Calculated properties

barium lanthanum iridium oxide Ba$_{2}$LaIrO$_{6}$ (space group C2/m) by N12 -> net magnetic moment 0.20 μB per atom
Ca3BiClBr2 (space group P4/mmm) by SevenNet-0+D3(BJ) (machine-learned potential) -> shear modulus (Hill average) 13.57 GPa, Young's modulus (Hill average) 36.10 GPa, elastic constant C11 81.25 GPa, elastic constant C12 14.02 GPa, elastic constant C13 12.63 GPa, elastic constant C33 77.72 GPa
CoAuCu4Sn6 (space group P-3m1), at 20 GPa by DFT-HSE06 -> calculated band gap 0.00 eV
WCrSi$_{4}$C$_{6}$ (space group P3m1), under biaxial strain of +2.4% in the (0001) plane by MS0 -> density of states within about 0.4 eV of the Fermi level 0.179 states/eV per atom, spin polarisation near the Fermi level 15.33 %, largest spin moment on one atom 2.151 μB
RbF5 (space group I41/amd), on the lattice of KF5 by DFT-r2SCAN -> calculated band gap 1.34 eV
TiGeO$_{4}$ (space group Cm) by MACE-MPA-0 (machine-learned potential) -> volume 11.8 Å³ per atom
V-Al-Sn compound V$_{4}$AlSn (space group I422) by DFT-PBEsol -> lowest optical phonon at the zone centre (negative if imaginary) 69.83 cm⁻¹
LiBaPb3B3N6 (space group R-3m) by mTASK -> calculated smallest direct gap 2.304 eV